| Crystal | Symmetry | System | Theory | E_vac − EF [eV] | measured |
|---|---|---|---|---|---|
| Cs (0001) surface | P63/mmc | 13.2 Å thick film | r²SCAN+D3(BJ) | 2.1 | Cs (Im-3m): work function 1.9 eV (value at 0 K) |